Simulation summary

Task: estimate the r2SCAN result for wurtzite BP.
Answer: lowest Γ-point phonon frequency excluding acoustic modes (imaginary reported as negative) 224.5 cm⁻¹